{"compound": "NiRh2IrAl4", "space_group": "R-3m", "method": "DFT (r2SCAN)", "stiffness matrix element C44 [GPa]": 79.7, "stiffness matrix element C14 [GPa]": -30.1}
{"compound": "Bi5 Hg2 In1", "space_group": "Cm, no. 8", "method": "r2SCAN+rVV10", "stiffness matrix element C46 [GPa]": -0.5}
{"compound": "Ga3 Ir4 Nb1 Y2", "space_group": "P4̄m2, no. 115", "method": "DFT (r2SCAN)", "stiffness matrix element C44 [GPa]": 18.6}
{"compound": "Al2 Co1 Ru1", "space_group": "P4/mmm, no. 123", "method": "DFT (r2SCAN)", "stiffness matrix element C33 [GPa]": 314}
{"compound": "Nb1 Ni1 Rh1 Ru1", "space_group": "Pmmm, no. 47", "method": "DFT (r2SCAN)", "stiffness matrix element C11 [GPa]": 364, "stiffness matrix element C12 [GPa]": 214, "stiffness matrix element C13 [GPa]": 210, "stiffness matrix element C22 [GPa]": 376, "stiffness matrix element C23 [GPa]": 177, "stiffness matrix element C33 [GPa]": 396}
{"compound": "Ni2 Sc8 Zn1", "space_group": "C2/m, no. 12", "method": "DFT (r2SCAN)", "stiffness matrix element C35 [GPa]": -1.2}
{"compound": "Mn(CO3)(O2)", "space_group": "P1", "method": "r2SCAN+U+rVV10", "stiffness matrix element C24 [GPa]": -1.5, "stiffness matrix element C25 [GPa]": 1.5, "stiffness matrix element C26 [GPa]": 0.4, "stiffness matrix element C34 [GPa]": -2.1, "stiffness matrix element C35 [GPa]": 0.1, "stiffness matrix element C36 [GPa]": 4.1}
{"compound": "Mn3 Ni2 Y1", "space_group": "Amm2, no. 38", "method": "DFT (r2SCAN)", "stiffness matrix element C44 [GPa]": 52.8, "stiffness matrix element C55 [GPa]": 62.6, "stiffness matrix element C66 [GPa]": 66.8}
{"compound": "F5 Mg1 V1", "space_group": "C2/c, no. 15", "method": "r2SCAN+U", "remark": "elastically unstable", "stiffness matrix element C44 [GPa]": -34.3, "stiffness matrix element C66 [GPa]": 7.1}
{"compound": "Cr4 Mn1", "space_group": "I4/m, no. 87", "method": "DFT (r2SCAN)", "stiffness matrix element C16 [GPa]": 41.6}
{"compound": "Fe1 Sc2", "space_group": "I4/mmm, no. 139", "method": "DFT (r2SCAN)", "stiffness matrix element C12 [GPa]": 15.4}
{"compound": "N1 Ti1 Zr1", "space_group": "C2/m, no. 12", "method": "DFT (r2SCAN)", "stiffness matrix element C15 [GPa]": 44.1}
{"compound": "Au1 C2 In1 Zr4", "space_group": "P6̄m2, no. 187", "method": "DFT (r2SCAN)", "stiffness matrix element C44 [GPa]": 36.7}
{"compound": "Ba1 Bi1 Ge1 Pt2", "space_group": "P2₁/m, no. 11", "method": "DFT (r2SCAN)", "stiffness matrix element C15 [GPa]": -1.7}
{"compound": "Mn1 O24 P6 Ti3", "space_group": "R3, no. 146", "method": "r2SCAN+U", "stiffness matrix element C12 [GPa]": 8.3, "stiffness matrix element C44 [GPa]": 57.1, "stiffness matrix element C14 [GPa]": -8.8}
{"compound": "Ru5 Si3 Zr2", "space_group": "Cmc2₁, no. 36", "method": "DFT (r2SCAN)", "stiffness matrix element C44 [GPa]": 78.5}
{"compound": "Ga4 La2 Sn1 Zn3", "space_group": "P4̄m2, no. 115", "method": "DFT (r2SCAN)", "stiffness matrix element C44 [GPa]": 22.4}
{"compound": "Au3InSb2", "space_group": "I4/mmm", "method": "DFT (r2SCAN)", "stiffness matrix element C44 [GPa]": 7.2}
{"compound": "La2 Ni1 Rh1 Sn4", "space_group": "Amm2, no. 38", "method": "DFT (r2SCAN)", "stiffness matrix element C44 [GPa]": 19.4}
{"compound": "Ag7 Ga1 Sr2", "space_group": "P4̄m2, no. 115", "method": "DFT (r2SCAN)", "stiffness matrix element C44 [GPa]": 5.0}
{"compound": "CaY2RhO6", "space_group": "P21/c", "method": "DFT (r2SCAN)", "stiffness matrix element C46 [GPa]": -4.8}
{"compound": "bilayer nickelate La326", "method": "r2SCAN+U", "stiffness matrix element C11 [GPa]": 256, "stiffness matrix element C12 [GPa]": 140, "stiffness matrix element C13 [GPa]": 65.0, "stiffness matrix element C33 [GPa]": 229, "stiffness matrix element C44 [GPa]": 33.7, "stiffness matrix element C66 [GPa]": 115}
{"compound": "Mg1 O15 V6", "space_group": "P1, no. 1", "method": "r2SCAN+U", "stiffness matrix element C45 [GPa]": -0.2}
{"compound": "Co1 Pd2 Te4", "space_group": "C2/m, no. 12", "method": "DFT (r2SCAN)", "stiffness matrix element C22 [GPa]": 119}